Computed values

compound	space group	case	functional	remark	result
the reaction cyclo[CCCH(O)CHCHCH]* → CCHCHCHCH(C)O* on Ru(10-15)	-	-	RPBE//rev-vdW-DF2	not checked against measurements	reaction energy with each species adsorbed separately -0.52 eV
gas-phase dissociation n-C6H14 → CH3CHCH2CH2CH2CH3 + H	-	parent molecule: hexane	ωB97M-V//ωB97X-D3(BJ)	not checked against measurements	bond dissociation energy at 0 K 4.15 eV
reactant complex of the gas-phase ligand exchange Mo(N(CH3)2)4 + Al(CH3)2Cl → Mo(N(CH3)2)3Cl + Al(N(CH3)2)(CH3)2	-	spin singlet	PBE0-D3(BJ)//ωB97X-D3(BJ) (ωB97X-V for some structures)	not checked against measurements	H(298 K) − ΣH(free reactants, 298 K) -122.5 kJ/mol
reaction SiH* → H* + Si* on Si-terminated ZrSi2(021) (axes c < a < b)	-	-	r2SCAN+rVV10//rev-vdW-DF2	not checked against measurements	reaction energy with each species adsorbed separately -0.21 eV
Mo (bcc) Σ57[1-10](558) STGB	-	-	RPBE	the same calculation in r2SCAN missed its lab check	GB energy 1.562 J/m²
Mg at the coincidence-site-lattice (CSL) interface of Cu(111) and trigonal Ta2N(0001) with Ta termination	-	one impurity atom per 0.72 nm², near-coincidence match of 13:9 surface cells, in-plane rotation 13.9°, misfit accommodated by straining Ta2N -1.2% and -1.2%	r2SCAN meta-GGA	this method missed its lab check; an idealized interface, with no sites tried inside the Ta2N; the conductor would break within itself first	Rice-Wang ΔW_sep per solute, solute retained on the cleaved Cu surface (< 0 embrittling) -0.46 eV; change in work of separation per unit area (solute on the Cu fracture surface) -0.10 J/m²
adsorbate-free W(110)	-	surface W atom (bonded to 10 W, and to Cl of the adsorbate; level with the adsorbate-free surface's top heavy atom; one of 3 alike) beside reacted SiMe3Cl (split into C3H9Si (on W) and Cl (on W)), adsorbed at an areal density of 0.88/nm²	PBEsol ΔSCF on r2SCAN+rVV10 geometries	its lab check passed, but had no case like this; other products may be lower	W 4f7/2 BE (vs. EF, one-point calibration to experiment) 31.25 eV; tungsten 4f7/2 core-electron binding energy shift (ΔCEBE) from the same level in the substrate -0.15 eV
In2O3 in the amorphous phase	-	O atom (bonded to 3 In; 2.70 Å from the defect) at interstitial H (charge +1; as a hydroxyl; nearest metals In at 2.6 Å, In at 2.6 Å, In at 2.9 Å, In at 3.0 Å and In at 3.2 Å)	r2SCAN meta-GGA	not checked against measurements; a learned potential made the glass; without the cell's charged background, about 0.2 eV higher per unit of positive charge; with the core hole its sign may differ	initial-state O 1s binding energy relative to the average for oxygen in the defect-free film -0.17 eV; defect-induced initial-state shift in the O 1s binding energy of the same atom -0.12 eV
gas-phase dissociative electron attachment e⁻ + InMe(SiH3) → InMe⁻ + SiH3	-	-	CCSD(T)//ωB97X-D3(BJ)	not checked against measurements	thermodynamic threshold energy at 0 K 0.86 eV
fragmentation of adsorbed SiH3SiH into SiH3 and SiH adspecies on Si-terminated t-WSi2(112)	-	-	optB88-vdW//rev-vdW-DF2	the same calculation in rev-vdW-DF2 missed its lab check	ETS − EIS, with the adsorbed reactant as initial state 0.69 eV
InGaZnO4	No. 10	N–N defect pair (N_O–N_O), Ga and Zn ordered in rows, charge +1, Ci but nearly C2h symmetry, local vibrational mode: the highest of 3 found about its light atoms, mainly a stretch of N-N	r2SCAN meta-GGA	its lab check passed, but had no case like this; the defect has a further local mode, which wasn't calculated	¹⁴N → ¹⁵N isotope shift of the harmonic frequency with both defect N atoms substituted -33.6 cm⁻¹
amorphous indium gallium zinc oxide with an atomic ratio of In:Ga:Zn = 2:1:1	-	In atom (bonded to 6 O; 3.75 Å from the defect) at an O vacancy (charge 0; the missing O was bonded to 3 In; nearest metals In at 1.7 Å, In at 1.9 Å, In at 2.3 Å, In at 3.1 Å and Ga at 3.3 Å)	r2SCAN meta-GGA	not checked against measurements; a learned potential made the glass; with the core hole its sign may differ	initial-state In 1s binding energy relative to the average for indium in the defect-free film 0.33 eV; defect-induced initial-state shift in the In 1s binding energy of the same atom -0.05 eV